Simulation summary

In4Al2Sb3As3 (space group P-4m2), -1.2% biaxial strain in the (001) plane | DFT (r2SCAN) | strain perpendicular to the (001) plane 1.225 %
UAsTe (space group P4/nmm), +4.5% biaxial strain in the (001) plane | DFT (PBEsol) | strain perpendicular to the (001) plane -5.072 %
Fe2Ru9Cu (space group P4/mmm), +1.5% biaxial strain in the (001) plane | DFT (PBEsol) | strain perpendicular to the (001) plane -1.434 %
SnPd5Te2 (space group I4/mmm), +2% biaxial strain in the (001) plane | r²SCAN+D3(BJ) | strain perpendicular to the (001) plane -2.123 %
PbPd7P2 (space group I4/mmm), +2.4% biaxial strain in the (001) plane | DFT (r2SCAN) | strain perpendicular to the (001) plane -2.178 %
Pt12CuMnTa2 (space group I4/mmm), +0.5% biaxial strain in the (001) plane | DFT (PBEsol) | strain perpendicular to the (001) plane -0.595 %
NaHg2GaS4 (space group I-42m), +0.75% biaxial strain in the (001) plane | hybrid DFT (HSE06) | strain perpendicular to the (001) plane -1.311 %
anti-ThCr2Si2-type BiGd2O2, +1% biaxial strain in the (001) plane | DFT (PBEsol) | strain perpendicular to the (001) plane -0.700 %
scheelite-type barium tungsten oxide (space group I41/a), -2.25% biaxial strain in the (001) plane | DFT (r2SCAN) | strain perpendicular to the (001) plane 2.441 %
CdAg4La5 (space group P4/mmm), +1% biaxial strain in the (001) plane | DFT (r2SCAN) | strain perpendicular to the (001) plane -1.219 %
ordered MnCo2Si0.5Ge0.5 (space group P4/mmm), +1% biaxial strain in the (001) plane | DFT (r2SCAN) | strain perpendicular to the (001) plane -1.072 %
Ag5F4I (space group I4/m), +2.25% biaxial strain in the (001) plane | hybrid DFT (HSE06) | strain perpendicular to the (001) plane -2.055 %
GdMnRuGe2 (space group I-4m2), +3% biaxial strain in the (001) plane | DFT (PBEsol) | strain perpendicular to the (001) plane -2.715 %
ordered Mg0.6Hg0.4Se (space group I-4m2), -0.75% biaxial strain in the (001) plane | hybrid DFT (HSE06) | strain perpendicular to the (001) plane 1.076 %
Zn3Mn2Zr (space group P4/mmm), -1% biaxial strain in the (001) plane | DFT (r2SCAN) | strain perpendicular to the (001) plane 1.373 %
Sb3S3O2 (space group I4/mmm), -4.5% biaxial strain in the (001) plane | r²SCAN+D3(BJ) | strain perpendicular to the (001) plane 4.028 %
SrSb4O6Br2 (space group I4/mmm), -0.75% biaxial strain in the (001) plane | HSE06+D3 | strain perpendicular to the (001) plane 1.198 %
GaNiPdMn (space group I-4m2), +2% biaxial strain in the (001) plane | DFT (PBEsol) | strain perpendicular to the (001) plane -2.710 %
Ni2CoTi (space group P4/mmm), -1% biaxial strain in the (001) plane | DFT (PBEsol) | strain perpendicular to the (001) plane 0.976 %
CuAgCs2Br6 (space group I4/mmm), +1% biaxial strain in the (001) plane | DFT (r2SCAN) | strain perpendicular to the (001) plane -0.423 %
Ni2AuZn (space group I4/mmm), -1.5% biaxial strain in the (001) plane | DFT (r2SCAN) | strain perpendicular to the (001) plane 2.530 %
Hg5Cu4Mn (space group P4/mmm), +1.2% biaxial strain in the (001) plane | DFT (r2SCAN) | strain perpendicular to the (001) plane -2.054 %
Y3ZrRh4 (space group P4/mmm), +1% biaxial strain in the (001) plane | DFT (r2SCAN) | strain perpendicular to the (001) plane -0.882 %
CuAu-ordered In0.5Ga0.5P, -1.2% biaxial strain in the (001) plane | DFT (PBEsol) | strain perpendicular to the (001) plane 1.183 %
Zn3Hf5 (space group P4/mmm), -2% biaxial strain in the (001) plane | DFT (r2SCAN) | strain perpendicular to the (001) plane 3.010 %
Ni4CoMn3 (space group P4/mmm), +3% biaxial strain in the (001) plane | DFT (PBEsol) | strain perpendicular to the (001) plane -2.720 %
Sn4PdNiOs2Ta4 (space group I-4), +3% biaxial strain in the (001) plane | hybrid DFT (HSE06) | strain perpendicular to the (001) plane -2.525 %
Ag2LiPt5 (space group I4/mmm), +3% biaxial strain in the (001) plane | DFT (r2SCAN) | strain perpendicular to the (001) plane -3.603 %
Zn2Pt3V (space group P4/mmm), -0.8% biaxial strain in the (001) plane | DFT (r2SCAN) | strain perpendicular to the (001) plane 0.901 %
Pb3Ge2Sn (space group I-4m2), -1.5% biaxial strain in the (001) plane | DFT (r2SCAN) | strain perpendicular to the (001) plane 1.959 %
Co5Y2P2 (space group P4/mmm), +1.5% biaxial strain in the (001) plane | DFT (PBEsol) | strain perpendicular to the (001) plane -1.347 %
Mn2GdSi2 (space group I4/mmm), -0.8% biaxial strain in the (001) plane | DFT (PBEsol) | strain perpendicular to the (001) plane 0.654 %